{"compound": "RhCo", "space_group": "P-6m2", "system": "Pd_Co center, x_Pd = 12.5%", "method": "PBEsol", "DOS within ~0.4 eV of EF [states/eV per atom]": 1.246, "spin polarisation of the electronic states near the Fermi level [%]": -17.11, "M_tot per cell [Bohr magnetons]": 18.71, "highest spin magnetic moment among all atomic sites [Bohr magnetons]": 1.973}
{"compound": "Zr2CS MAX phase", "space_group": "P63/mmc", "system": "N substituting for C, 1 in 8", "method": "PBEsol", "DOS within ~0.4 eV of EF [states/eV per atom]": 0.267}